{"formula": "BaAg2TiO4", "sg": "I222, #23", "xc": "DFT-r2SCAN", "electron band mass [m_0]": 0.72}
{"formula": "LaPtCuSn2", "sg": "P4/nmm, #129", "xc": "DFT-r2SCAN", "C_abs/V of a small sphere in water (400–700 nm) [μm²/μm³]": 18, "C_abs/V of a small sphere in water (700–1350 nm) [μm²/μm³]": 8.1}
{"formula": "Pr(HSeO3)(SeO3)", "sg": "Pca21", "xc": "r²SCAN+rVV10", "remark": "4f levels left out", "calculated band gap [eV]": 4.14}
{"formula": "CsUS3", "sg": "P63/mmc", "xc": "r²SCAN+rVV10", "formation enthalpy [eV atom⁻¹]": -1.61}
{"formula": "EuNi12B6", "sg": "R-3m", "xc": "DFT-r2SCAN", "K_0 [GPa]": 194}
{"formula": "SrLaMg4Pt2", "sg": "Amm2, #38", "xc": "DFT-r2SCAN", "remark": "metallic, and in good metals electrons carry most of the heat", "B/G": 2.03, "longitudinal speed of sound [km s⁻¹]": 3.80, "transverse sound velocity [km s⁻¹]": 2.07, "Debye sound velocity v_D [km s⁻¹]": 2.31, "θ_D [K]": 238, "minimum lattice thermal conductivity [W m-1 K-1]": 0.53}
{"formula": "K3GdBr6", "sg": "C2", "xc": "DFT-HSE06", "calculated band gap [eV]": 5.55}
{"formula": "Co2Ir", "sg": "C2/m, #12", "xc": "DFT-r2SCAN", "Bader volume averaged over Co sites [Å^3]": 10.2, "Bader volume averaged over Ir sites [Å^3]": 16.6}